Simulation summary

Formula & Space group & Method & Volume per atom [Å³/atom] \\
\hline
ZrTi₂Se₆ & R3̄, No. 148 & rVV10 & 23.7 \\